rev-vdW-DF2 predicts that the reaction Al(N(CH3)2)3* + TiI4* → Al(N(CH3)2)3I* + TiI3* on Al-terminated γ-TiAl(110) (remark: the program warned about an electronic state; close to its periodic image, so may depend on the cell's size) has a TS Ti···I distance (bond cleavage) of 2.94 Å, a d_TS(Al-I), forming bond of 3.37 Å, an absolute value of the transition-state imaginary frequency, frozen slab of 24 1/cm, a net QTAIM charge on the adsorbate in the transition state of -1.90 e and a zero-point vibrational energy correction to the forward reaction barrier of 0.02 eV.
rev-vdW-DF2 predicts that the reaction Al(C2H5)2* + TiI4* → Al(C2H5)2I* + TiI3* on Al-terminated Al3Ti(110) (remark: the saddle is only one stage's, and another may be higher; DFT didn't follow the whole path) has a TS Ti···I distance (bond cleavage) of 3.96 Å, a d_TS(Al-I), forming bond of 2.94 Å, an absolute value of the transition-state imaginary frequency, frozen slab of 14 1/cm, a net QTAIM charge on the adsorbate in the transition state of -1.39 e and a zero-point vibrational energy correction to the forward reaction barrier of -0.01 eV.
rev-vdW-DF2 predicts that Ti(NH3)I4(a) → Ti(NH3)I3(a) + I(a) on TiN(100)-N/Ti has a TS Ti···I distance (bond cleavage) of 4.12 Å, an absolute value of the transition-state imaginary frequency, frozen slab of 30 1/cm, a net QTAIM charge on the adsorbate in the transition state of -0.75 e and a zero-point vibrational energy correction to the forward reaction barrier of 0.00 eV.
rev-vdW-DF2 gives the reaction TiI4* + Si* → TiI3* + SiI* on Si-terminated TiSi(210) (axes b < c < a) a TS Ti···I distance (bond cleavage) of 3.24 Å, a d_TS(I-Si), forming bond of 3.19 Å, an absolute value of the transition-state imaginary frequency, frozen slab of 49 1/cm, a net QTAIM charge on the adsorbate in the transition state of -0.96 e and a zero-point vibrational energy correction to the forward reaction barrier of 0.00 eV.
rev-vdW-DF2 predicts that the dissociation of adsorbed TiI4 into adsorbed TiI3 and I on the Si-terminated (111) surface of C54-phase TiSi2 with 8.8 preadsorbed Si atoms per nm² (in-plane cell area 1.36 nm²) has a TS Ti···I distance (bond cleavage) of 3.54 Å, an absolute value of the transition-state imaginary frequency, frozen slab of 39 1/cm, a net QTAIM charge on the adsorbate in the transition state of -0.17 e and a zero-point vibrational energy correction to the forward reaction barrier of -0.01 eV.